Formula & Symmetry & Case & Functional & Remark & Result \\
\hline
splitting of Si(OSiH$_{3}$)$_{2}$(SiH$_{3}$)-SiH$_{3}$ (a cluster standing in for silicon buried under its native oxide film) at its Si-Si bond by OH⁻ dissolved in water & - & 3 additional explicit H₂O, etchant at 1 mol L⁻¹, associative reaction path & ωB97M-V/SMD//B3LYP-D4 & this method missed its lab check; in ωB97M-V/SMD it lies below a neighboring minimum, so is no barrier from that side & Gibbs free energy difference ΔG at 25 °C of transition state 1 (Si-O formation accompanied by H transfer) with respect to the sum of the isolated reactants 34.5 kJ/mol \\
dried amorphous SiO$_{2}$ with 1.4 × 10¹⁴ free OH/cm² and strained, exposed surface Si & - & reaction PH3 → PH2* + H* (with the H going to the surface's O, opening one of the surface's Si-O bonds), 1.45 nm² periodic slab, gas held at 10 Pa & transition-state theory on rev-vdW-DF2//r2SCAN+rVV10 & this method missed its lab check on sticking probabilities; one patch of a glass that a learned potential made; the product can fall back, so it assumes a further step that takes 1 s; the slab has a lower form & log10 of the net rate per site in s⁻¹ at 150 °C, ignoring competing reactions -3.5; log10 of the net rate per site in s⁻¹ at 250 °C, ignoring competing reactions -2.7; log10 of the net rate per site in s⁻¹ at 350 °C, ignoring competing reactions -3.4; log10 of the net rate per site in s⁻¹ at 450 °C, ignoring competing reactions -4.4 \\
bare alpha-Al$_{2}$O$_{3}$ (0001) & - & surface O atom (bonded to 5 Al; 2.1 Å below the adsorbate-free surface's top heavy atom; one of 3 alike) beside the adsorbed product of the step SiMe3Cl → SiMe3* + Cl*, coverage 0.73 × 10¹⁴ cm⁻² & r2SCAN on r2SCAN+rVV10 geometries & the product may have lower forms & ground-state partial charge on O from Bader analysis -1.70 e; O Bader charge (core-hole state, incl. hole charge) -0.99 e; range (max − min) of O 1s shifts over like atoms in the initial-state approximation 0.27 eV \\
amorphous In-Ga-Zn oxide (In:Ga:Zn = 4:2:3) & - & O atom (neighbours In at 2.01 Å (which has 4 O), In at 2.17 Å (6 O), In at 2.30 Å (6 O), Zn at 2.32 Å (5 O); 2.28 Å from the defect) at an O vacancy (charge +2; the missing O was bonded to 2 In and 1 Zn; nearest metals Zn at 2.0 Å, In at 2.4 Å, In at 2.6 Å, In at 3.1 Å and Zn at 3.1 Å) & r2SCAN & not checked against measurements; a learned potential made the glass; without the cell's charged background, about 0.2 eV higher per unit of positive charge; with the core hole its sign may differ & initial-state contribution to the O 1s binding energy shift from the average over O atoms in the defect-free film 0.49 eV; initial-state O 1s core-level binding energy shift relative to the same atom in the defect-free structure 0.76 eV \\
fragmentation of adsorbed AlH(CH$_{3}$) into AlH and CH$_{3}$ adspecies on Al-terminated Al$_{3}$Ta(110) & - & - & harmonic transition-state theory on RPBE//rev-vdW-DF2 & - & log10(k$_{f}$/s⁻¹) at 200 °C 2.9; log10(k$_{f}$/s⁻¹) at 300 °C 4.5; log10(k$_{f}$/s⁻¹) at 400 °C 5.6; log10 of the reverse rate constant in s⁻¹ at 300 °C, per site at unit coverages 10.1 \\
vapor-phase ligand metathesis of CrO$_{2}$Cl$_{2}$ with BH$_{3}$ giving CrH(O)$_{2}$Cl and BH$_{2}$Cl & - & - & ωB97X-D3(BJ) & a species has a lower, rearranged form & entropy change of the reaction at 298 K and 1 bar 25.4 J/(mol K); ZPE correction to ΔH$_{rxn}$ 1.1 kJ/mol \\
a-InGaZnO$_{4}$ (cooling rate 270 K/ps) & - & In atom (bonded to 5 O; 3.23 Å from the defect) at an O vacancy holding two H (charge 0; as two H on metals; the missing O was bonded to 2 In and 2 Ga; nearest metals Ga at 1.8 Å, In at 2.1 Å, Ga at 2.4 Å, In at 2.5 Å and In at 3.6 Å) & r2SCAN & such values missed their lab check, which had only other elements; a learned potential made the glass; the sign means little, as η is near 1 & ¹¹⁵In nuclear quadrupole coupling constant (C_Q) -236 MHz; η$_{Q}$ 0.98 \\
amorphous In-Zn oxide (In:Zn = 1:2) & - & O atom (of a hydroxyl; neighbours Zn at 2.04 Å (which has 4 O), In at 2.17 Å (4 O), In at 2.35 Å (6 O); H at 1.004 Å; 1.0 Å from the defect) at an O vacancy holding two H (charge +2; as one H on metal and a hydroxyl; the missing O was bonded to 2 In and 2 Zn; nearest metals Zn at 2.0 Å, In at 2.1 Å, In at 2.6 Å, Zn at 3.0 Å and Zn at 3.0 Å) & HSE06 on r2SCAN geometries & such values missed their lab check; a learned potential made the glass; the sign means little, as η is near 1 & ¹⁷O NMR quadrupolar coupling parameter C_Q 4.37 MHz; η$_{Q}$ 1 \\
pristine Mo(110) & - & reaction Mo(NMe2)4 → Mo(NMe2)3* + NMe2* (Mo(NMe2)4 = tetrakis(dimethylamido)molybdenum), lateral cell area: 1.12 nm² & r2SCAN+rVV10 & not checked against measurements; other bonds change too & reaction energy from the separated reactants to the adsorbed products -5.16 eV \\
Si(111), with one H on each top Si atom, after adsorbing 0.9 HF per nm² & - & 1.15 nm² cell & HSE06//r2SCAN+rVV10 & a rebuilt layer, which a real surface needn't reach; r2SCAN+rVV10 missed its lab check on level shifts & HOMO level of the slab relative to vacuum -5.57 eV; CBM of the slab vs. vacuum -3.81 eV \\
gas-phase reaction GeH3(OMe) → GeH2(OMe) + H & - & - & PBE0-D3(BJ) & - & r(Ge-H), leaving ligand, reactant geometry 1.533 Å; total Wiberg-Mayer bond order to the leaving ligand 0.93; relaxed force constant of the dissociating bond 264 N/m; total Bader charge of the departing ligand in the reactant complex -0.35 e; non-ZPE-corrected dissociation energy to fragments in their unrelaxed geometries 353 kJ/mol \\
AlN(0001) with 3/4 ML NH$_{2}$ and 1/4 ML NH$_{3}$ on the top-layer Al atoms & - & reaction N-H* + Ru(EtCp)2 → N-Ru(EtCp)* + EtCpH (Ru(EtCp)2 = bis(ethylcyclopentadienyl)ruthenium), 1.00 nm² periodic slab, gas held at 10 Pa & transition-state theory on HSE06-D3(BJ)//r2SCAN+rVV10 & r2SCAN+rVV10 missed its lab check on sticking probabilities; a lower path may exist; the polar slab has an unscreened field & log10(k_−1/s⁻¹) for the reverse step at 250 °C 12.3; log10 of the reaction probability at 250 °C -31.7 \\
4H-SiC & P63mc & La on Si's site, 4H polytype, quasi-cubic (k) Si site, charge -1, no free-carrier scattering, averaged over directions & HSE06 (partly with r2SCAN force constants) + T-matrix and Boltzmann transport & the same calculation in r2SCAN missed its lab check on dopants that give free carriers; the defect's scattering is probably a little low; from a small supercell, whose images affect the defect strongly & defect concentration for a 10% reduction in lattice thermal conductivity at 300 K 1.4e+18 cm⁻³; defect concentration for a 50% reduction in lattice thermal conductivity at 300 K 2.7e+19 cm⁻³ \\
the reaction NH3* → NH2* + H* on Ru(0001) precovered with 2.0 tmm per nm² & - & 1.02 nm² cell, tmm: trimethylenemethane & optB88-vdW//rev-vdW-DF2 & not checked against measurements & reaction energy at infinite separation of the adsorbed species -0.32 eV \\
surface reaction MoOCl$_{4}$(ads) + SiI$_{3}$(ads) → MoOCl$_{3}$(ads) + SiClI$_{3}$(ads) on Si-terminated Mo$_{3}$Si(110) & - & - & harmonic transition-state theory on r2SCAN+rVV10//rev-vdW-DF2 & the same calculation in rev-vdW-DF2 missed its lab check on barriers & log₁₀(k$_{1}$/s⁻¹), forward step, per site with θ = 1 for each adsorbed reactant, T = 200 °C -0.5; log₁₀(k$_{1}$/s⁻¹), forward step, per site with θ = 1 for each adsorbed reactant, T = 300 °C 1.9; log₁₀(k$_{1}$/s⁻¹), forward step, per site with θ = 1 for each adsorbed reactant, T = 400 °C 3.5; log10 of the reverse rate constant in s⁻¹ at 300 °C, per site at unit coverages -0.1 \\
cubic In$_{2}$O$_{3}$ & - & C substitutional on O paired with a F substitutional on O (CO–FO), charge state -1 & r2SCAN & such values missed their lab check, which had only other elements & initial-state In 3d core-level binding energy shift relative to the pristine crystal for an atom 1.7 Å from the defect center -0.52 eV; initial-state In 3d core-level binding energy shift relative to the pristine crystal for an atom 1.9 Å from the defect center -0.57 eV; initial-state In 3d core-level binding-energy shift relative to the perfect crystal (single atom 3.1 Å from the defect center, lower value of the 2 inequivalent sites at that distance) -0.66 eV; initial-state In 3d core-level shift (CLS, binding-energy scale) from pristine bulk for one atom in the shell 3.1 Å from the defect center, higher in value of the shell's 2 site classes -0.02 eV; initial-state In 3d core-level binding-energy shift relative to the perfect crystal (single atom 3.2 Å from the defect center, lower value of the 2 inequivalent sites at that distance) -0.69 eV; initial-state In 3d core-level shift (CLS, binding-energy scale) from pristine bulk for one atom in the shell 3.2 Å from the defect center, higher in value of the shell's 2 site classes 0.03 eV \\